Simulation summary

crystal & space group & method & remark & result \\
\hline
ScGa2AlN4 & Cmmm & mBEEF & doubtful & hole effective mass (harmonic mean over directions) 0.663 m_0 \\
cubic In$_4$SbP$_3$ & P$\bar{4}$3m & DFT (r2SCAN) & - & hole effective mass (harmonic mean over directions) 0.091 m_0; highest Gamma-point phonon wavenumber of the calculated cell 300.0 cm⁻¹; ΔH$_{mix}$ relative to InP (F$\bar{4}$3m) and InSb (F$\bar{4}$3m) 44.90 meV atom⁻¹ \\
tetragonal RbNaCdSnS$_4$ & I$\bar{4}$ & DFT (r2SCAN) & - & hole effective mass (harmonic mean over directions) 1.002 m_0 \\
tetragonal Hg$_2$AgAlS$_4$ & I$\bar{4}$2m & DFT (LDA) & - & hole effective mass (harmonic mean over directions) 1.437 m_0 \\
rhombohedral ScCuOS & R$\bar{3}$m & DFT (r2SCAN) & - & hole effective mass (harmonic mean over directions) 0.862 m_0 \\
triclinic Zn$_6$S$_2$Te$_3$Se & P1 & DFT (LDA) & - & hole effective mass (harmonic mean over directions) 0.261 m_0 \\
monoclinic Zn$_2$SiGeN$_4$ & Pc & DFT (PBEsol) & - & hole effective mass (harmonic mean over directions) 1.054 m_0; Hill shear modulus 107.8 GPa; isotropic Young's modulus in the Voigt–Reuss–Hill (VRH) scheme 272.8 GPa; highest Gamma-point phonon wavenumber of the calculated cell 859.2 cm⁻¹; ΔH$_{mix}$ relative to ZnSiN$_2$ (Pna21) and ZnGeN$_2$ (Pna21) 2.484 meV atom⁻¹; polycrystalline Poisson's ratio ν (Hill average) 0.266 \\
Mg2ZnC3N6 & C2/m & GLLB-SC & - & hole effective mass (harmonic mean over directions) 1.149 m_0 \\
orthorhombic Ca$_2$MgAsSb & Cmc2$_1$ & DFT (r2SCAN) & - & hole effective mass (harmonic mean over directions) 0.705 m_0 \\
triclinic Al$_2$Cl$_2$I$_3$Br & P1 & r2SCAN+D3(BJ) & - & hole effective mass (harmonic mean over directions) 1.643 m_0; highest Gamma-point phonon wavenumber of the calculated cell 370.6 cm⁻¹; ΔH$_{mix}$ relative to AlClBr$_2$ (P1) and AlClI$_2$ (P1) 10.01 meV atom⁻¹ \\
rhombohedral B$_3$Al$_4$P$_3$As$_4$ & R3m & DFT (PBEsol) & - & hole effective mass (harmonic mean over directions) 0.298 m_0; Hill shear modulus 56.74 GPa; isotropic Young's modulus in the Voigt–Reuss–Hill (VRH) scheme 141.6 GPa; C$_{11}$ 166.1 GPa; C$_{12}$ 47.11 GPa \\
MgHg2Zn2Te5 & R3m & r2SCAN+D3(BJ)-ATM & - & hole effective mass (harmonic mean over directions) 0.154 m_0 \\
orthorhombic Rb$_2$CaI$_3$Cl & Immm & DFT (LDA) & doubtful & hole effective mass (harmonic mean over directions) 1.176 m_0 \\
Lu3GaC2F4 & Cm & DFT (r2SCAN) & doubtful & hole effective mass (harmonic mean over directions) 0.857 m_0 \\
tetragonal CsAgHgSe$_2$ & I$\bar{4}$m2 & DFT (r2SCAN) & doubtful & hole effective mass (harmonic mean over directions) 0.478 m_0 \\
monoclinic CsLiCuAgBr$_4$ & C2 & DFT (r2SCAN) & - & hole effective mass (harmonic mean over directions) 1.237 m_0; highest Gamma-point phonon wavenumber of the calculated cell 305.4 cm⁻¹; ΔH$_{mix}$ relative to CsLiCu$_2$Br$_4$ (I222) and CsLiAg$_2$Br$_4$ (I222) 2.047 meV atom⁻¹ \\
monoclinic MgCdSnSeS$_2$ & Cm & r2SCAN+D3(BJ)-ATM & - & hole effective mass (harmonic mean over directions) 0.508 m_0; ΔH$_{mix}$ relative to MgCdSnS$_3$ (P3m1) and MgCdSnSe$_3$ (P3m1) 5.511 meV atom⁻¹ \\
monoclinic Cs$_4$Cd$_2$SeS$_3$ & Cm & DFT (PBEsol) & doubtful & hole effective mass (harmonic mean over directions) 1.665 m_0 \\
HfZrTiS6 & R3 & SCAN+rVV10 & - & hole effective mass (harmonic mean over directions) 0.709 m_0 \\
monoclinic RbSnH & P2$_1$/m & DFT (PBEsol) & - & hole effective mass (harmonic mean over directions) 0.636 m_0; Hill shear modulus 8.08 GPa; isotropic Young's modulus in the Voigt–Reuss–Hill (VRH) scheme 20.41 GPa; polycrystalline Poisson's ratio ν (Hill average) 0.263; longitudinal wave velocity of the polycrystalline aggregate 2.541 km/s \\
Na2Li2HfO4 & C2/m & TASK & doubtful & hole effective mass (harmonic mean over directions) 1.624 m_0 \\
orthorhombic MgCdSeTe & I2$_1$2$_1$2$_1$ & DFT (PBEsol) & - & hole effective mass (harmonic mean over directions) 0.305 m_0; Hill shear modulus 13.62 GPa; isotropic Young's modulus in the Voigt–Reuss–Hill (VRH) scheme 37.01 GPa; polycrystalline Poisson's ratio ν (Hill average) 0.358; longitudinal wave velocity of the polycrystalline aggregate 3.622 km/s \\
Cs2SCl6 & Fm-3m & WC & - & hole effective mass (harmonic mean over directions) 2.528 m_0; Hill shear modulus 6.34 GPa; isotropic Young's modulus in the Voigt–Reuss–Hill (VRH) scheme 15.85 GPa; C$_{11}$ 17.49 GPa; C$_{12}$ 7.16 GPa \\
hexagonal CsCdP & P$\bar{6}$m2 & DFT (LDA) & - & hole effective mass (harmonic mean over directions) 0.203 m_0 \\